Computed values

Calculations on the fluorine–nitrogen complex (F_{C}–N_{C}) in 4H-SiC (P6₃mc, No. 186) (4H polytype, charge +1, spin 1/2, on the hexagonal site of C and the quasi-cubic site of C, about C1 symmetry, nucleus: Si with 3 C at 1.87 to 1.99 Å, 3.11 Å from the atom with the most spin) with PBEsol on HSE06 geometries (remark: this charge is never the stable one) yield a Voronoi spin population of the atom of 0.071 electrons.
Calculations on interstitial Tc in diamond cubic Si (Fd-3m) (charge 0, spin 1/2, about D2d symmetry, nucleus: Si with 4 Si at 2.36 Å, 6.08 Å from the atom with the most spin, mean of 8 alike) with PBEsol on HSE06 geometries (remark: not a gapped ground state in this method; sensitive to the k-mesh) yield a Voronoi spin population of the atom of 0.004 electrons.
With HSE06, we obtain for the carbon–carbon complex (C_{O}–C_{O}) in monoclinic HfO₂ (charge -1, spin 1/2, on the O site with 4 Hf at a mean 2.20 Å and the O site with 3 Hf at a mean 2.08 Å, about C1 symmetry, nucleus: Hf with 5 O at 2.03 to 2.46 Å and 2 C at 2.12 to 2.17 Å, 2.17 Å from the atom with the most spin) a Voronoi spin population of the atom of 0.013 electrons and a d-projected spin magnetization within the atom's PAW sphere of 0.009 electrons.